First-principles data

At the r2SCAN+rVV10 level, the reaction Al-O + H2 → Al-H + H-O of one molecule with one Al-O bond in non-crystalline Zr2Al2O7 (local geometry of one site picked for a low-energy final state: 1.81 Å bond from the attacked Al (5 O ligands) to the leaving O (bound to 2 Al and 1 Zr, angles to the bond 104° and 136°)) (remark: a learned potential made the glass; the attacked bond doesn't fully break) shows a zero-point vibrational energy (ZPVE) correction to the saddle-point energy relative to the free molecule and the gas-free glass of 0.17 eV.
At the r2SCAN+rVV10 level, the reaction Si-N + HBr → Si-Br + H-N of one molecule with one Si-N bond in Si40O40N18C10H14 model of amorphous SiOCN with 11 at.% hydrogen (single bond of length 1.69 Å chosen for a low saddle-point energy, nearest neighbours 2 O and 2 N for the attacked Si, 1 H and 2 Si for the leaving N, angles to the bond at the latter 117° and 135°) (remark: the glass is a bond-switching model; the highest of 2 saddles; the attacked bond doesn't fully break) shows a zero-point vibrational energy (ZPVE) correction to the saddle-point energy relative to the free molecule and the gas-free glass of 0.17 eV.
At the r2SCAN+rVV10 level, the reaction In-O + NH3 → In-NH2 + H-O of one molecule with one In-O bond in non-crystalline In2O3 (low-product bond of 2.15 Å, the attacked In in 6-fold O coordination, the leaving O in 4-fold In coordination at 95°, 103° and 124° to the bond) (remark: a learned potential made the glass; other bonds change too; leaves out any barrier to the bond's final parting) shows a zero-point vibrational energy (ZPVE) correction to the saddle-point energy relative to the free molecule and the gas-free glass of 0.01 eV.
According to r2SCAN+rVV10, the reaction Ca-O + H2 → Ca-H + H-O of one molecule with one Ca-O bond in non-crystalline CaMgSi2O6 (at one 2.24 Å bond picked for a low transition state, with the attacked Ca bonded to 5 O, and the leaving O to 1 Si, 1 Mg and 1 Ca at angles of 99° and 107° to the bond) (remark: a learned potential made the glass; other bonds change too; the attacked bond doesn't fully break) has a zero-point vibrational energy (ZPVE) correction to the saddle-point energy relative to the free molecule and the gas-free glass of 0.14 eV and a zero-point energy correction to the reaction energy (relative to the free gas and the empty glass) of 0.20 eV.
At the r2SCAN+rVV10 level, the reaction La-O + CH3OH → La-OCH3 + H-O of one molecule with one La-O bond in non-crystalline La2Si2O7 (one scissile bond of 2.16 Å chosen for a low-energy transition state and product, 6 O around the attacked La, 3 La around the leaving O at 127° and 138° to the scissile bond) (remark: a learned potential made the glass; other bonds change too; the attacked bond doesn't fully break) shows a zero-point vibrational energy (ZPVE) correction to the saddle-point energy relative to the free molecule and the gas-free glass of -0.04 eV and a zero-point energy correction to the reaction energy (relative to the free gas and the empty glass) of 0.06 eV.
At the r2SCAN+rVV10 level, the reaction Si-O + H2 → Si-H + H-O of one molecule with one Si-O bond in amorphous ZrSiO4 (at one 1.61 Å bond picked for a low transition state, with the attacked Si bonded to 4 O, and the leaving O to 1 Si and 1 Zr at an angle of 126° to the bond) (remark: a learned potential made the glass; other bonds change too; rough, as the saddle's unstable mode wasn't resolved; the attacked bond doesn't fully break) shows a zero-point vibrational energy (ZPVE) correction to the saddle-point energy relative to the free molecule and the gas-free glass of 0.21 eV.